At the ωB97M-V/C-PCM//B3LYP-D4 with no outer waters level, the aqueous-phase addition reaction [WO₄]²⁻ + C₂H₄O₃ → [WO₂(C₂H₂O₃)(OH)₂]²⁻ (ligand, in any protonation state: glycolate) (remark: not checked against measurements, and ωB97M-V/SMD's mean absolute error on binding constants is 9.3 log units) shows a logarithmic equilibrium constant log K at 25 °C of 8.5. At the hybrid DFT (HSE06) level, Au on Ga's site in beta-Ga2O3 (space group C2/m) (charge -1, spin 1/2, on the Ga site with 6 O at a mean 2.00 Å, about C1 symmetry, nucleus: O with 2 Ga at 1.80 Å and 1 Au at 2.09 Å, 2.09 Å from the atom with the most spin) shows a principal component of A(¹⁷O) with the smallest absolute value of -70.9 MHz, a ¹⁷O A-tensor eigenvalue of intermediate magnitude of -71.1 MHz, a ¹⁷O HFC principal value Aii (greatest in magnitude) of -110 MHz and a core spin-polarisation contribution to A_iso(¹⁷O) of 9.40 MHz. At the TASK on r²SCAN geometries level, O-substituted Ge (Fd-3m, dopant site fraction 3.12%, dopant density 1.4×10²¹ cm⁻³) (periodic array of neutral dopants, at the undoped r2SCAN lattice, site symmetry mm2, no spin-orbit coupling, conduction band edge taken at L) (remark: not checked against measurements; the host is distorted throughout the cell; another form is close in energy, and other methods may prefer it; its carriers are neither clearly free nor bound; the valence band edge is ill-defined) shows a dopant-induced energy shift of the lowest-lying state split from the valence-band edge of -0.525 eV, a spectral weight in the lowest-energy level arising from valence band edge splitting of 12 %, a shift caused by doping in the second lowest of the levels split from the top of the valence band of -0.404 eV, a spectral weight w of the second-lowest-lying state split from the VB edge of 25 %, a ΔEVB of the third-lowest split valence band edge level on doping of 0.029 eV and a weight of the third-lowest level split from the VBM of 24 %. At the PW6B95-D3(BJ)//ωB97X-D3(BJ) level, the reactant complex of the gas-phase reaction MoH2Cp2 + Si(OCH3)(OSiH3)3 → MoH(OSi(OSiH3)3)Cp2 + CH4 (singlet; second reactant: a molecular model of a methoxy group; surface modeled: silica) (remark: not checked against measurements) shows an enthalpy relative to the separated reactants at 298 K of -38.8 kJ mol⁻¹. According to DD-RSH-CAM, a B dopant on an Al site (BAl) in aluminum nitride has a zero-phonon energy for electron capture at a centre of charge +1 of 5.03 eV, a relaxation energy E_rel (electron capture, initial charge +1) of 1.42 eV, an average phonon energy for electron capture in charge state +1 of 62 meV, a lower limit on the Huang–Rhys factor for electron capture by a center of charge +1 of 22.8, a classical energy barrier to non-radiative electron capture by the defect in charge state +1 of 2.29 eV and a vertical emission energy for radiative electron capture by the +1 state of 3.61 eV. At the RPBE//r²SCAN+rVV10 level, the removal of one surface atom as SnBr4(g) on initially clean rutile SnO₂(110) with 3.1 O atoms per nm² each replaced by 2 Br atoms (A = 1.29 nm² per surface cell) (remark: not checked against measurements; an upper bound; sensitive to the slab's thickness) shows a removal energy at the easiest site found, with any ligands taken from the surface of 0.24 eV. According to DFT (r2SCAN), boron phosphide (space group F4̄3m) (under [111] uniaxial tensile stress) has a separation of the boron–phosphorus neighbours most extended by the load at 0% applied tensile strain of 1.964 Å, a separation of the boron–phosphorus neighbours most extended by the load at 1% applied tensile strain of 1.979 Å, a separation of the boron–phosphorus neighbours most extended by the load at 2.5% applied tensile strain of 2.004 Å, a separation of the boron–phosphorus neighbours most extended by the load at 5% applied tensile strain of 2.049 Å, a separation of the boron–phosphorus neighbours most extended by the load at 7.5% applied tensile strain of 2.099 Å and a separation of the boron–phosphorus neighbours most extended by the load at 10% applied tensile strain of 2.156 Å. At the transition-state theory on PBE0-D3(BJ) on r²SCAN+rVV10 geometries level, one He atom in Si₃₀B₈O₇₂ glass (a borosilicate with cation ratio B:Si = 4:15) (remark: not checked against measurements; the glass is a bond-switching model; uncertain by an order of magnitude or more; a real film may be far more permeable) shows a log10 permeability in mol/(m s Pa) at 25 °C (dilute-gas limit, median of 5 cells) of -16.7, a log10 permeability in mol/(m s Pa) at 200 °C (dilute-gas limit, median of 5 cells) of -15.3, a log10 permeability in mol/(m s Pa) at 400 °C (dilute-gas limit, median of 5 cells) of -14.6 and a log10 permeability in mol/(m s Pa) at 900 °C (dilute-gas limit, median of 5 cells) of -13.8. According to r²SCAN with half a core hole, an O atom (neighbours Ga at 1.82 Å (which has 4 O), Ga at 1.87 Å (5 O), Ga at 2.01 Å (5 O)) in amorphous In-Ga mixed oxide with a molar In-to-Ga ratio of 1:5 (defect-free quenched configuration #2, spectral broadening 1 eV, measured ZnO peak used as the energy calibration standard) (remark: such values missed their lab check; a learned potential made the glass) has an E_onset (O K-edge, σ = 0.25 Mb) of 532.94 eV, a centre of gravity of the oxygen K-edge X-ray absorption spectrum over 528–548 eV of 539.45 eV, a 1st peak energy in O K-XANES (of 3 peaks) of 535.8 eV, an O K-edge NEXAFS peak energy (2nd peak out of 3) of 539.9 eV and an O K-edge XANES peak position (peak 3 of 3) of 544.0 eV. According to DD-PBE0 on r²SCAN geometries, an Ir atom inserted into amorphous GeO₂ (charge q = +1, average of all cells) (remark: not checked against measurements; a learned potential made the glass; a lower path may be missing; a saddle is unconfirmed) has a diffusion barrier for 10 Å of travel starting at the global-minimum site of 3.00 eV. At the transition-state theory on HSE06-D3(BJ)//r²SCAN+rVV10 level, the reaction Mg-O-H* + GaMe3 → Mg-O-GaMe2* + CH4 (next cycle's ligand exchange; following O-H* + MgCp2 → O-Mg(C5H5)* + CpH and then O-Mg(C5H5)* + H2O → O-Mg(OH)* + CpH; the grafted Mg is bonded to two O and one OH of the surface) on α-cristobalite SiO₂(101) with a single-silanol density of 4.9 nm⁻² (lateral cell size 1.63 nm²) (remark: r2SCAN+rVV10 missed its lab check on barriers; a higher saddle may lie on the way; the starting surface has a lower form) shows a decadic logarithm of the rate of passage over the barrier (s⁻¹ per empty site) starting from gas at 1 Torr and 300 °C of -0.5, a decadic logarithm of the rate of passage over the barrier (s⁻¹ per empty site) starting from gas at 1 Torr and 400 °C of -0.4, a log_10 k(100 °C) for barrier crossing by the adsorbed reactant (k in s⁻¹) of -4.5, a log_10 k(200 °C) for barrier crossing by the adsorbed reactant (k in s⁻¹) of -0.9, a log_10 k(300 °C) for barrier crossing by the adsorbed reactant (k in s⁻¹) of 1.4 and a log_10 k(400 °C) for barrier crossing by the adsorbed reactant (k in s⁻¹) of 3.1. According to CCSD(T) with measured sublimation enthalpies, the reaction Ni(tmeda)Cl2(g) + CH3CH2OH(g) → Ni(s) + tmeda(g) + CH3CHO(g) + 2 HCl(g) (tmeda: tetramethylethylenediamine) has a reaction enthalpy at 298 K of 2.22 eV.